DFT results

formula & case & theory & remark & result \\
\hline
adsorbed Co cluster of size n = 2 on Si(111) whose top Si atoms each carry one H & lowest-energy configuration found, surface reaction allowed & PBEsol & the same calculation in r2SCAN+rVV10 missed its lab check; an atom lies within the surface; the lowest form lies wholly beneath the top layer; it reacts with the surface, and a lower structure may well be missing & E$_{b}$/n relative to isolated adatoms (positive = attractive) 0.22 eV; formation energy per metal atom (reference: bulk metal) 0.97 eV \\
a 5-atom Sb cluster on TiN(111), with a full layer of O in the places of the next N & lowest form found, unreacted with the surface & RPBE & the same calculation in r2SCAN+rVV10 missed its lab check; a cluster changed between flat and heaped in this method; an idealized termination; the flat form isn't level & E$_{b}$/n relative to isolated adatoms (positive = attractive) 1.84 eV; binding energy of one atom to the rest of the adsorbed cluster, relative to an isolated adatom (positive if bound) 1.59 eV; E$_{b}$ = (E$_{slab}$ + n E$_{atom}$ − E$_{cluster}$/slab)/n 2.07 eV; E$_{frag}$ (3 + 2 atoms, fragments adsorbed) 2.44 eV \\